Q: What does r2SCAN give for SnNi2Ti2Sb (space group I-42d)?
A: The average Bader volume of Ti is 11.2 Å³, the average Bader volume of Ni is 16.1 Å³, the average Bader volume of Sn is 23.5 Å³ and the average Bader volume of Sb is 24.9 Å³.

Q: What does r2SCAN+U give for NbMnF6 (space group P-1)?
A: The average Bader volume of Mn is 10.0 Å³, the average Bader volume of Nb is 10.5 Å³ and the average Bader volume of F is 16.0 Å³.

Task: estimate the r2SCAN result for ErTb2K3O6 (space group C2/m).
Answer: average Bader volume of K 18.5 Å³, average Bader volume of Tb 14.2 Å³, average Bader volume of Er 13.0 Å³ and average Bader volume of O 15.8 Å³

Task: estimate the r2SCAN+U+rVV10 result for Mn2TeI8 (space group C2/m).
Answer: average Bader volume of Mn 16.3 Å³, average Bader volume of Te 24.0 Å³ and average Bader volume of I 48.3 Å³

Task: estimate the r2SCAN+rVV10 result for C3H11ClNOP (space group P-1).
Answer: average Bader volume of C 12.0 Å³, average Bader volume of H 5.3 Å³, average Bader volume of P 5.0 Å³, average Bader volume of O 20.5 Å³, average Bader volume of N 13.4 Å³ and average Bader volume of Cl 36.0 Å³

Task: estimate the r2SCAN result for Ra3SrZn2W2O12 (space group R3m).
Answer: average Bader volume of Ra 23.2 Å³, average Bader volume of Sr 16.9 Å³, average Bader volume of Zn 9.0 Å³, average Bader volume of W 8.5 Å³ and average Bader volume of O 12.6 Å³

Q: What does r2SCAN+U+rVV10 give for VSe2F5 (space group P-1)?
A: The average Bader volume of V is 6.3 Å³, the average Bader volume of Se is 25.1 Å³ and the average Bader volume of F is 13.9 Å³.

Task: estimate the r2SCAN result for Sn6AuPd3 (space group R-3m).
Answer: average Bader volume of Pd 20.4 Å³, average Bader volume of Au 24.7 Å³ and average Bader volume of Sn 22.7 Å³

Q: What does r2SCAN give for Dy5S7 (space group C2/m)?
A: The average Bader volume of Dy is 15.8 Å³ and the average Bader volume of S is 27.6 Å³.

Task: estimate the r2SCAN result for Sn3V12As (space group Pmmm).
Answer: average Bader volume of V 12.5 Å³, average Bader volume of Sn 21.9 Å³ and average Bader volume of As 19.3 Å³

Q: What does r2SCAN give for Al3Zn3Sc2 (space group Pm)?
A: The average Bader volume of Sc is 11.6 Å³, the average Bader volume of Zn is 18.8 Å³ and the average Bader volume of Al is 17.8 Å³.

Q: What does r2SCAN give for WK2O2F4 (space group C2/m)?
A: The average Bader volume of K is 18.8 Å³, the average Bader volume of W is 8.6 Å³, the average Bader volume of O is 16.5 Å³ and the average Bader volume of F is 14.2 Å³.